Simulation summary

AgAlSe₂ in P3m1, -1.5% uniaxial strain parallel to [1-100] by r²SCAN => total energy per atom referenced to zero strain 1.319 meV per atom, uniaxial stress (tension positive) -1.357 GPa
CuCNTe in R3m by GGA-PBEsol => average volume per atom 23 Å³ per atom
AgSr₂LaSe₄ in P2/m by r²SCAN => ρ 5.309 g/cm³, mean nearest-neighbour distance 3.035 Å, lattice parameter a 7.425 Å, lattice parameter b 4.384 Å, lattice constant c 7.535 Å, interaxial angle β in the conventional cell 109.8 °
Ta₂V₃Cu in R-3m by r²SCAN => ρ 11.00 g/cm³, mean nearest-neighbour distance 2.605 Å, lattice parameter a 4.903 Å, lattice constant c 12.58 Å, mean distance between the copper site and the 6 closest atoms 2.530 Å
ZrTiGe₂O₈ in Immm by r²SCAN+D3(BJ)-ATM => average volume per atom 10 Å³ per atom
LiFe2SiP in I4mm by SevenNet-l3i5 (machine-learned potential) => formation enthalpy -0.5 eV atom⁻¹
MnFe7 in Fm-3m by GGA-PBEsol (remark: doubtful) => magnetic moment 0.2 μB/atom
MgGa₂GeN₄ in Pm by GGA-PBEsol (remark: without LO-TO splitting) => maximum zone-center phonon frequency (no LO-TO splitting) 797 cm⁻¹
Ag₂BaGeCl₆ in R3 by GGA-PBEsol => static relative permittivity 15
LiIrBiAsO₆ in R3 by HSE (remark: doubtful) => hole effective mass (harmonic mean over directions) 3.259 m_0
FeIr₇ in Fm-3m by HSE (remark: not the ground state) => theoretical energy band gap 0.0 eV
Ba₃Sc₂ZrS₇O₂ in C2/m by MACE-MPA-0 (machine-learned potential) => bulk modulus B 61 GPa
Sr2PtSe in P4/mmm by GGA-PBEsol => theoretical energy band gap 1.2 eV
ZnNi2In in P63/mmc by SevenNet-0 (machine-learned potential) => average volume per atom 15 Å³ per atom
Ti₇VC₄ in R3m by GGA-PBEsol (remark: doubtful) => e-ph resistivity at 300 K (I ∥ ab) 54.33 μΩ cm, phonon-limited electrical resistivity ρ_c at 300 K 72.33 μΩ cm, electron-phonon interaction constant lambda 0.196, electron mean free path (EMFP) at 300 K 7.007 nm
LuCu₄In in F-43m by BEEF-vdW => bulk modulus B 96 GPa
Ag₂POF₅ in Imm2 by MS1 => theoretical energy band gap 2.2 eV
RbIn4I5 in I4/m by mTASK => hole effective mass (harmonic mean over directions) 0.561 m_0
WMo₂O₈ in P-3m1 by r²SCAN+rVV10 => formation enthalpy -2.1 eV atom⁻¹
SrSnHgO₂I₂ in Cm by HSE12s => theoretical energy band gap 2.8 eV
Ti₃In in I4/mmm by CHGNet 0.3.0 (machine-learned potential) => average volume per atom 18 Å³ per atom
SrHfO3 in R-3 by DFT-LDA => average volume per atom 14 Å³ per atom
BeAuVO₄ in I-4, constrained to the BeAgVO₄ lattice by r²SCAN+D3(BJ) => theoretical energy band gap 1.3 eV
Na₂FeBr₄ in Cmmm by LAK => magnetic moment 0.6 μB/atom